Computed values

NH₂/NH-terminated β-Si₃N₄(0001) (6.0 NH₂/nm², 6.0 NH/nm²), etch step (*N)2(*NH)SnF + H2O(g) → (*N)2SnF(OH)···*NH2 (H2O adding across the Sn-N back bond (to *NH); Sn in place of the reacting Si atom), computational cell spanning 1.50 nm² in the surface plane; r2SCAN+rVV10; highest occupied level of the slab (before the step, relative to vacuum) -4.54 eV; lowest unoccupied level of the slab (before the step, relative to vacuum) -0.92 eV; change in the cell's outward dipole (at the transition state, from the surface before the step) -0.03 e Å
(0001) face of α-quartz SiO₂ with 9.7 geminal silanols per nm², after 3.5 OH per nm² were substituted by Cl, simulation cell with a 1.44 nm² cross-section parallel to the surface; r2SCAN+rVV10; highest occupied level of the slab (relative to vacuum) -8.11 eV; lowest unoccupied level of the slab (relative to vacuum) -1.98 eV
amorphous Si₂N₂O terminated with 1.7 NH₂, 3.4 OH and 3.4 NH groups per nm², etch step (*NH)(*O)SiF2 + H2O(g) → (*NH)SiF2(OH) + *OH (H2O breaking the Si-O back bond; once the site has reacted with 1 HF), at the Si that starts bonded to F at 1.58, F at 1.60, O at 1.62 and N at 1.68 Å, whose 1.62 Å bond breaks, 1.18 nm² cell; r2SCAN+rVV10 (remark: one patch of a glass that a learned potential made; one site of one small amorphous model; the surface is metastable, as it has a lower form); highest occupied level of the slab (before the step, relative to vacuum) -5.50 eV; lowest unoccupied level of the slab (before the step, relative to vacuum) -1.10 eV; change in the cell's outward dipole (at the transition state, from the surface before the step) -0.17 e Å; Hirshfeld charge of the reacting Si atom (at the transition state) 0.54 e
chlorine-passivated Si₀.₅Ge₀.₅(100)-2×1 surface with a single Cl bonded to every dimer atom, etch step (*Ge)2(*SiCl)GeCl + HCl(g) → (*Ge)2GeCl2 + *SiHCl (HCl breaking the Ge-Si dimer bond), Ge site with initial bond lengths Ge–Cl 2.16 Å, Ge–Ge 2.44 and 2.45 Å, Ge–Si 2.47 Å, cleavage of the 2.47 Å bond, 1.22 nm² surface cell; r2SCAN+rVV10 (remark: its k-points omit Γ, so the gap may be too wide; one random arrangement of the alloy); highest occupied level of the slab (before the step, relative to vacuum) -6.30 eV; lowest unoccupied level of the slab (before the step, relative to vacuum) -4.82 eV
Ge(100)-(2×1), with one F on each dimer atom, etch step F2(g) → F (on a further Ge and a further Ge) + F (on the site's neighbour Ge), with the surface's Ge-Ge parted (the first reaction of F2 near the Ge-Ge dimer bond of (*Ge)2(*GeF)GeF), 1.28 nm² cell; r2SCAN+rVV10 (remark: its k-points omit Γ, so the gap may be too wide); highest occupied level of the slab (before the step, relative to vacuum) -7.30 eV; lowest unoccupied level of the slab (before the step, relative to vacuum) -5.94 eV
Si(111):F (1 F per top Si), etch step (*Si)SiF3 + HCl(g) → *SiH + SiClF3(g) (HCl breaking the last Si-Si back bond; once the site has reacted with 2 F2), computational cell spanning 1.15 nm² in the surface plane; r2SCAN+rVV10 (remark: an adsorbed atom starts beneath the surface; its k-points omit Γ, so the gap may be too wide; may include the relief of strain in an etched pit; other bonds change too; the product probably lies well above its usual form); highest occupied level of the slab (after the step, with any gaseous product gone, relative to vacuum) -6.85 eV; lowest unoccupied level of the slab (after the step, with any gaseous product gone, relative to vacuum) -5.34 eV
amorphous TiO₂ surface with an OH density of 4.1 nm⁻², full inhibitor layer of acetic acid (bound by AcOH + OH* → C2H3O2* + H2O), 1.46 nm² slab cell, inhibitor loading 4.1 molecules/nm²; r2SCAN+rVV10 (remark: one patch of a glass that a learned potential made); highest occupied level of the slab (relative to vacuum) -6.67 eV; lowest unoccupied level of the slab (relative to vacuum) -3.80 eV
4H-SiC(112̄0) covered by adsorbed hydrogen, neutral Sn atom on Si's site, calculated in a cell of 1.07 square nanometers; r2SCAN+rVV10 (remark: its k-points omit Γ, so the gap may be too wide); highest occupied level of the slab (with Sn in the top atomic layer, relative to vacuum) -5.37 eV; lowest unoccupied level of the slab (with Sn in the top atomic layer, relative to vacuum) -1.84 eV; highest occupied level of the slab (with Sn in the second atomic layer, relative to vacuum) -5.40 eV; lowest unoccupied level of the slab (with Sn in the second atomic layer, relative to vacuum) -1.87 eV
amorphous Al₂O₃ bearing 7.2 fluorine atoms per square nanometer, full inhibitor layer of aniline (bound by aniline → aniline*), 1.11 nm² slab cell, inhibitor loading 0.9 molecules/nm²; r2SCAN+rVV10 (remark: one more molecule would fit; one patch of a glass that a learned potential made; the slab has a lower form); highest occupied level of the slab (relative to vacuum) -6.90 eV; lowest unoccupied level of the slab (relative to vacuum) -3.14 eV
bare (100)-oriented MgO substrate, etch step *OH + *OH → *O + H2O(g) (H2O forming from OH and a neighbouring OH; once the site has reacted with 2 HBr), computational cell spanning 1.41 nm² in the surface plane; r2SCAN+rVV10; highest occupied level of the slab (after the step, with any gaseous product gone, relative to vacuum) -5.69 eV; lowest unoccupied level of the slab (after the step, with any gaseous product gone, relative to vacuum) -2.87 eV; change in the cell's outward dipole (after the step, with any gaseous product gone, from the surface before the step) 0.14 e Å
originally adsorbate-free diamond(100) with rows of non-buckled dimers in 2×1 order, with 19.8 F nm⁻² added by adsorption, simulation cell with a 1.01 nm² cross-section parallel to the surface; r2SCAN+rVV10 (remark: a rebuilt layer, which a real surface needn't reach; r2SCAN+rVV10's magnetism here may be an artefact; this coverage is unstable against its neighbours, or a lower structure was missed; this method missed its lab check on level shifts); highest occupied level of the slab (relative to vacuum) -7.72 eV; lowest unoccupied level of the slab (relative to vacuum) -5.14 eV
otherwise clean GaN(11-20), reaction H2O(g) + H* → OH* + H2(g) (exchange with a surface group; the molecule's H atom bonds to the surface group's H atom, and the rest of the molecule stays on the surface) at a surface Ga atom, 1.14 nm² cell; r2SCAN+rVV10 (remark: its k-points omit Γ, so the gap may be too wide); highest occupied level of the slab (before the step, relative to vacuum) -5.74 eV; lowest unoccupied level of the slab (before the step, relative to vacuum) -3.07 eV; highest occupied level of the slab (after the step, with any gaseous product gone, relative to vacuum) -6.09 eV